Simulation summary

Si (silicon), nickel-aluminum pair (Ni_i–Al_Si), charge -1, atom: Ni with 5 Si at 2.28 to 2.37 Å and 1 Al at 2.39 Å, part of the defect | PBEsol ΔSCF on r2SCAN geometries (remark: such values missed their lab check, which had only other elements; one k-point can split like atoms by about 0.3 eV) | Ni 2p BE shift referenced to the Ni_i defect with charge 0 -0.47 eV